* tetragonal rutile SnO$_{2}$, point defect Co$_{Sn}$, charge state q = 0, spin S = 1/2, defect density 1×10²⁰ cm⁻³: HSE06 (partly with r²SCAN force constants) + T-matrix and Boltzmann transport (remark: the same calculation in r2SCAN missed its lab check; leaves out scattering by the defect's spin or reorientation) mean phonon-defect scattering rate at 1.5 THz (force-constant perturbation only) 0.24 ns⁻¹, mean phonon-defect scattering rate at 2 THz (force-constant perturbation only) 0.86 ns⁻¹, mean phonon-defect scattering rate at 3 THz (force-constant perturbation only) 11 ns⁻¹, mean phonon-defect scattering rate at 4 THz (force-constant perturbation only) 47 ns⁻¹, mean phonon-defect scattering rate at 6 THz (force-constant perturbation only) 50 ns⁻¹, mean phonon-defect scattering rate at 8 THz (force-constant perturbation only) 80 ns⁻¹
* ZnTe (F-43m), As on Te's site, charge -1, no free-carrier scattering, 1e20 defects/cm³: HSE06 (partly with r²SCAN force constants) + T-matrix and Boltzmann transport (remark: the same calculation in r2SCAN missed its lab check on dopants that give free carriers; the defect's scattering is probably a little low) mean phonon-defect scattering rate at 0.5 THz (force-constant perturbation only) 0.0067 ns⁻¹, mean phonon-defect scattering rate at 1 THz (force-constant perturbation only) 0.28 ns⁻¹, mean phonon-defect scattering rate at 1.5 THz (force-constant perturbation only) 6.1 ns⁻¹, mean phonon-defect scattering rate at 2 THz (force-constant perturbation only) 10 ns⁻¹
* 4H-SiC (P63mc), Cd on Si's site, 4H polytype, hexagonal (h) Si site, charge +1, 3 unpaired electrons, no free-carrier scattering, 1e20 defects/cm³: HSE06 (partly with r²SCAN force constants) + T-matrix and Boltzmann transport (remark: the same calculation in r2SCAN missed its lab check on dopants that give free carriers; the defect's scattering is probably a little low; leaves out scattering by the defect's spin or reorientation; from a small supercell, whose images affect the defect strongly) mean phonon-defect scattering rate at 2 THz (force-constant perturbation only) 0.35 ns⁻¹, mean phonon-defect scattering rate at 3 THz (force-constant perturbation only) 1.9 ns⁻¹, mean phonon-defect scattering rate at 4 THz (force-constant perturbation only) 6.9 ns⁻¹, mean phonon-defect scattering rate at 6 THz (force-constant perturbation only) 100 ns⁻¹, mean phonon-defect scattering rate at 8 THz (force-constant perturbation only) 130 ns⁻¹, mean phonon-defect scattering rate at 12 THz (force-constant perturbation only) 85 ns⁻¹
* ZnInGaO$_{4}$ (R3m, No. 160), point defect Mn$_{In}$, modeled as ordered, net defect charge +1 e, 2S = 3, defects at 1 × 10²⁶ m⁻³, scattering by free carriers omitted: PBEsol (partly with r²SCAN force constants) + T-matrix and Boltzmann transport (remark: the same calculation in r2SCAN missed its lab check on dopants that give free carriers; the defect's scattering is probably a little low; leaves out scattering by the defect's spin or reorientation; the change in the bonds probably reaches beyond the atoms calculated; the real, disordered material conducts heat much less well) mean phonon-defect scattering rate at 0.5 THz (force-constant perturbation only) 0.010 ns⁻¹, mean phonon-defect scattering rate at 1 THz (force-constant perturbation only) 0.15 ns⁻¹, mean phonon-defect scattering rate at 1.5 THz (force-constant perturbation only) 0.83 ns⁻¹, mean phonon-defect scattering rate at 2 THz (force-constant perturbation only) 3.5 ns⁻¹, mean phonon-defect scattering rate at 3 THz (force-constant perturbation only) 28 ns⁻¹, mean phonon-defect scattering rate at 4 THz (force-constant perturbation only) 43 ns⁻¹
* AlN, point defect Ti$_{i}$, q = +2, S = 2/2, without phonon–carrier scattering, n$_{def}$ = 1×10²⁰ cm⁻³: PBEsol (partly with r²SCAN force constants) + T-matrix and Boltzmann transport (remark: the same calculation in r2SCAN missed its lab check on dopants that give free carriers; the defect's scattering is probably a little low; leaves out scattering by the defect's spin or reorientation) mean phonon-defect scattering rate at 2 THz (force-constant perturbation only) 0.61 ns⁻¹, mean phonon-defect scattering rate at 3 THz (force-constant perturbation only) 5.2 ns⁻¹, mean phonon-defect scattering rate at 4 THz (force-constant perturbation only) 43 ns⁻¹, mean phonon-defect scattering rate at 6 THz (force-constant perturbation only) 89 ns⁻¹, mean phonon-defect scattering rate at 8 THz (force-constant perturbation only) 160 ns⁻¹, mean phonon-defect scattering rate at 12 THz (force-constant perturbation only) 210 ns⁻¹
* Si, point defect Te$_{Si}$, neutral charge state, defect density 1×10²⁰ cm⁻³: PBEsol (partly with r²SCAN force constants) + T-matrix and Boltzmann transport (remark: the same calculation in r2SCAN missed its lab check; rough, as its electronic state depends on the k-points; sensitive to a small gap between the defect's levels) mean phonon-defect scattering rate at 1 THz (force-constant perturbation only) 0.43 ns⁻¹, mean phonon-defect scattering rate at 1.5 THz (force-constant perturbation only) 2.7 ns⁻¹, mean phonon-defect scattering rate at 2 THz (force-constant perturbation only) 13 ns⁻¹, mean phonon-defect scattering rate at 3 THz (force-constant perturbation only) 180 ns⁻¹, mean phonon-defect scattering rate at 4 THz (force-constant perturbation only) 92 ns⁻¹, mean phonon-defect scattering rate at 6 THz (force-constant perturbation only) 96 ns⁻¹